First-principles data

HISS run on RhAuCu4 (space group F-43m) finished: lowest optical-branch frequency at the BZ center (negative for an imaginary mode) = 50.15 1/cm
DFT-r2SCAN run on Fr2WOCl5 (space group I4mm), P = 8 GPa finished: lowest optical-branch frequency at the BZ center (negative for an imaginary mode) = 51.10 1/cm
MACE-MPA-0 (machine-learned potential) run on Sr2Ni2Si5Ge (space group Amm2) (remark: without LO-TO splitting) finished: highest Γ-point phonon frequency = 331 1/cm
DFT-PBEsol run on Fe2CoZn (space group P4mm) (remark: without LO-TO splitting) finished: highest Γ-point phonon frequency = 293 1/cm
mBEEF run on Ta2TiCo9 (space group P-3m1), +3% isotropic strain within the (0001) plane finished: DOS near EF (about ±0.4 eV) = 0.784 states/eV per atom
DFT-HSE06 run on delta-Pd2Al3 (space group P-3m1), P = 3 GPa finished: DOS near EF (about ±0.2 eV) = 0.202 states/eV per atom
DFT-PBEsol run on In3Ti3AlAs7 (space group R3m) finished: heat of formation = -0.22 eV per atom
AM05 run on C3Si11 (space group R3m) finished: DOS near EF (about ±0.4 eV) = 0.146 states/eV per atom